- clean W(110), reaction Hf(NMe2)4 → C8H23HfN4* + H* (by C-H scission; Hf(NMe2)4 = tetrakis(dimethylamido)hafnium) at a full inhibitor layer of phenylphosphonic acid (bound by PhPO3H2 → PC6H6O3* + ½ H2; 2.0 per nm²), less one molecule per cell,, 1.48 nm² cell, gas at 10 Pa: transition-state theory on rev-vdW-DF2//r2SCAN+rVV10 (remark: not checked against measurements; assumes that the H is carried off; with estimated vibrations) base-10 logarithm of the per-site net rate in s⁻¹ at 150 °C, assuming no competing reactions 4.1, base-10 logarithm of the per-site net rate in s⁻¹ at 250 °C, assuming no competing reactions 4.1, base-10 logarithm of the per-site net rate in s⁻¹ at 350 °C, assuming no competing reactions 4.0
- amorphous Si3N4 with 4.3 NH2 and 4.3 NH per nm², carrying the product of N-H* + Ru(EtCp)(NC4H4) → N-Ru(EtCp)* + pyrrole, reaction Ru(EtCp)* + H2 → RuH* + EtCpH, 1.16 nm² cell: HSE06-D3(BJ)//r2SCAN+rVV10 (remark: not checked against measurements; a lower path may exist; its edge-sharing tetrahedra may be unusually reactive; one patch of a glass that a learned potential made; the precursor's own reaction is doubtful; the saddle covers only part of the step; the slab has a lower form) activation barrier from the adsorbed state 0.90 eV, transition-state energy relative to the separated reactants 0.77 eV
- hydroxylated hexagonal La2O3(0001), with 10.0 OH per nm², reaction O-H* + HfCl4 → O-HfCl3* + HCl at a full inhibitor layer of aniline (bound by aniline + OH* → C6H6N* + H2O; 3.3 per nm²), 1.20 nm² cell, gas at 10 Pa: transition-state theory on HSE06-D3(BJ)//r2SCAN+rVV10 (remark: not checked against measurements; from a constrained structure, not a true saddle; the slab has a lower form; the surface has many forms, and lower ones may exist; with estimated vibrations) base-10 logarithm of the per-site net rate in s⁻¹ at 150 °C, assuming no competing reactions -7.7, base-10 logarithm of the per-site net rate in s⁻¹ at 250 °C, assuming no competing reactions -6.0, base-10 logarithm of the per-site net rate in s⁻¹ at 350 °C, assuming no competing reactions -4.9
- amorphous HfO2 with 6.7 OH per nm², carrying the product of O-H* + Ru(C6H6)(chd) → O-Ru(C6H6)(chd·H)*, reaction Ru(C6H6)(chd·H)* + H2 → Ru(chd·H)(H2)* + C6H6 (with the co-reactant's H-H bond parted), 1.19 nm² cell: rev-vdW-DF2//r2SCAN+rVV10 (remark: not checked against measurements; a lower path may exist; a structure isn't fully relaxed; one patch of a glass that a learned potential made; the saddle may be that of another motion) activation barrier from the adsorbed state 1.42 eV, transition-state energy relative to the separated reactants 1.29 eV
- clean Cu(111), dicarbonyl(cyclopentadienyl)cobalt adsorbed on a full inhibitor layer of acetic acid (bound by AcOH → C2H3O2* + ½ H2; 6.7 per nm²), 1.48 nm² cell: optB88-vdW//r2SCAN+rVV10 (remark: not checked against measurements) E_ads of the molecule (negative = bound) -0.57 eV
- bare TiN(100), reaction RuCpEt(CO)2 → Ru(C5H5)(CO)2* + Et* (RuCpEt(CO)2 = dicarbonyl(cyclopentadienyl)(ethyl)ruthenium) at a full inhibitor layer of acetylacetone (enol) (bound by Hacac → C5H7O2* + ½ H2; 3.4 per nm²), less one molecule per cell,, 1.78 nm² cell, gas at 10 Pa: transition-state theory on rev-vdW-DF2//r2SCAN+rVV10 (remark: not checked against measurements; its electronic state is in doubt; the product can fall back, so it assumes a further step that takes 1 s; with estimated vibrations) base-10 logarithm of the per-site net rate in s⁻¹ at 150 °C, assuming no competing reactions -11.7, base-10 logarithm of the per-site net rate in s⁻¹ at 250 °C, assuming no competing reactions -10.4, base-10 logarithm of the per-site net rate in s⁻¹ at 350 °C, assuming no competing reactions -11.0
- dehydrated a-SiO2 (1.4 free OH nm⁻², strained and exposed Si), reaction O-H* + Hf(MeCp)2Me(OMe) → O-Hf(MeCp)2(OMe)* + CH4 (Hf(MeCp)2Me(OMe) = methoxo(methyl)bis(methylcyclopentadienyl)hafnium), 1.45 nm² cell: r2SCAN+rVV10 (remark: one patch of a glass that a learned potential made; the slab has a lower form) Bader charge of the reacting O atom at the transition state -1.51 e, Bader charge of the reacting H atom at the transition state 0.59 e, Bader charge of the reacting Hf atom at the transition state 2.33 e, Bader charge of the reacting C atom at the transition state -0.48 e
- amorphous MoO3 with 4.1 OH/nm² (model of the native oxide on Mo), reaction Ru(tmm)(CO)3 → Ru(tmm)(CO)2* + CO (Ru(tmm)(CO)3 = tricarbonyl(trimethylenemethane)ruthenium) at a full inhibitor layer of aniline (bound by aniline + OH* → C6H6N* + H2O; 2.7 per nm²), 1.46 nm² cell: r2SCAN+rVV10 (remark: not checked against measurements; from a constrained structure, not a true saddle; one patch of a glass that a learned potential made) transition-state energy relative to the separated reactants 1.08 eV, activation barrier from the adsorbed state 1.86 eV, ΔE‡ shift of the TS level by the inhibitor (inhibited − uninhibited, best site on each) 0.29 eV
- clean C54-TiSi2(001), bis(ethylbenzene)molybdenum adsorbed, 1.57 nm² cell: transition-state theory on r2SCAN+rVV10 (remark: not checked against measurements; a structure isn't fully relaxed; the adsorbed molecule has a nearly broken bond; the slab has a lower form) Arrhenius desorption activation energy of the intact molecule at 250 °C 2.77 eV, log10 of the attempt frequency for molecular desorption in s⁻¹ at 250 °C 19.8, log10 of the molecular desorption rate constant in s⁻¹ at 150 °C -13.3, log10 of the molecular desorption rate constant in s⁻¹ at 250 °C -6.9, log10 of the molecular desorption rate constant in s⁻¹ at 350 °C -2.7, log10 of the molecular desorption rate constant in s⁻¹ at 450 °C 0.4
- clean NiSi(010) (Pnma setting, b the shortest axis), bis(ethylcyclopentadienyl)ruthenium adsorbed on a full inhibitor layer of butanethiol (bound by BuSH → C4H9S* + H*; 4.4 per nm²), 1.13 nm² cell, gas at 10 Pa: transition-state theory on rev-vdW-DF2//r2SCAN+rVV10 (remark: not checked against measurements; the slab has a lower form; with estimated vibrations) common logarithm of the fraction of sites occupied by the intact molecule at equilibrium at 250 °C, disregarding reactions -8.4
- bare Ru(0001), bis(cyclopentadienyl)dimethylhafnium adsorbed on a full inhibitor layer of 3-hexyne (bound by hexyne → C6H9* + ½ H2; 3.2 per nm²), less one molecule per cell,, 1.57 nm² cell, gas at 10 Pa: transition-state theory on r2SCAN+rVV10 (remark: not checked against measurements; with estimated vibrations) common logarithm of the fraction of sites occupied by the intact molecule at equilibrium at 250 °C, disregarding reactions -9.0
- bare cubic TaN(100), distorted, inhibitor layer of bis(dimethylamino)dimethylsilane (bound by SiMe2(NMe2)2 → SiC4H12N* + C2H6N*), 1.54 nm² cell: rev-vdW-DF2//r2SCAN+rVV10 (remark: r2SCAN+rVV10 missed its lab check on layers' densities and losses; its electronic state is in doubt) saturation coverage θ_sat (filled until no sites remain or further molecules gain over 0.7 eV less than the first) 1.3 molecules per nm²
- Si(100)-(2×1), with one H on each dimer atom, reaction Ru(acac)2(CO)2 → Ru(acac)(CO)2* + acac* (opening one of the surface's Si-Si bonds; Ru(acac)2(CO)2 = bis(acetylacetonato)dicarbonylruthenium), 2.36 nm² cell: rev-vdW-DF2//r2SCAN+rVV10 (remark: not checked against measurements; other bonds change too) reaction energy from the separated reactants to the adsorbed products 0.44 eV
- bare WC(0001), ending in W versus amorphous SiO2 with 4.1 OH per nm², initial uptake of Mo(CO)6 with no inhibitor, precursor at 10 Pa: transition-state theory on r2SCAN+rVV10 (no better than guessing on published processes) (remark: this method missed its lab check on sticking probabilities; first steps on ideal surfaces, not a film's selectivity; one patch of a glass that a learned potential made; the slab has a lower form; this approach missed its lab check on selectivity; uptake on WC(0001) may be too high) log₁₀ of the uptake-rate ratio of WC(0001) to SiO2 at 150 °C 9.9, log₁₀ of the uptake-rate ratio of WC(0001) to SiO2 at 250 °C 8.8, log₁₀ of the uptake-rate ratio of WC(0001) to SiO2 at 350 °C 8.1
- amorphous Al2O3 surface bearing 7.2 OH groups per nm², reaction O-H* + Si(nPr)Cl3 → O-Si(nPr)Cl2* + HCl (Si(nPr)Cl3 = trichloro(propyl)silane), 1.11 nm² cell: r2SCAN+rVV10 (remark: this method missed its lab check on barriers; a lower path may exist; an adduct forms first, over the path's highest saddle; one patch of a glass that a learned potential made; the slab has a lower form) transition-state energy of an earlier step on adsorption (relative to the separated reactants) -0.55 eV
- amorphous Si2N2O with 1.7 NH2, 3.4 OH and 3.4 NH per nm², reaction O-H* + Hf(OtBu)4 → O-Hf(OtBu)3* + tBuOH (Hf(OtBu)4 = tetrakis(tert-butoxo)hafnium), 1.18 nm² cell: HSE06-D3(BJ)//r2SCAN+rVV10 (remark: r2SCAN+rVV10 missed its lab check on barriers; crowded by its periodic images; its edge-sharing tetrahedra may be unusually reactive; one patch of a glass that a learned potential made; the slab has a lower form) transition-state energy relative to the separated reactants -1.00 eV
- AlN(0001), with NH2 on three in four of the top Al atoms and NH3 on the rest, carrying the product of RuCpEt(CO)2 → Ru(C5H5)Et(CO)* + CO, reaction Ru(C5H5)Et(CO)* + H2 → RuHEt(CO)* + CpH, 1.00 nm² cell: rev-vdW-DF2//r2SCAN+rVV10 (remark: not checked against measurements; the polar slab has an unscreened field; the precursor's own reaction is doubtful) activation barrier from the adsorbed state 0.79 eV, transition-state energy relative to the separated reactants 0.69 eV, ΔE, separated reactants → separated products 1.23 eV
- amorphous TiO2 surface bearing 4.1 OH groups per nm², reaction Mo(C6H6)2 → Mo(C6H6)* + C6H6, 1.46 nm² cell: rev-vdW-DF2//r2SCAN+rVV10 (remark: not checked against measurements; a structure isn't fully relaxed; one patch of a glass that a learned potential made) ΔE, separated reactants → separated products 0.31 eV